Simulation summary

Ba2GeSe3 (P31) by DFT (r2SCAN) -> bulk modulus 31 GPa
NbTeSI2 (P-1) by r2SCAN+rVV10 -> bulk modulus 23 GPa
Ag8Cd3MnSn4Te12SeS3 (Pm) by r2SCAN+rVV10 -> bulk modulus 46 GPa
Zr2Sc2NaC3Cl2 (R-3m) by r2SCAN+rVV10 -> bulk modulus 112 GPa
RbLiMn2As2 (P4/nmm) by DFT (r2SCAN) -> bulk modulus 29 GPa
Au2Pt3Mg3B (Pmc21) by DFT (r2SCAN) -> bulk modulus 135 GPa
Co6Fe4MnSi (Immm) by DFT (r2SCAN) -> bulk modulus 209 GPa
GaCo4Fe2Ti3Ge2 (P3m1) by DFT (r2SCAN) -> bulk modulus 180 GPa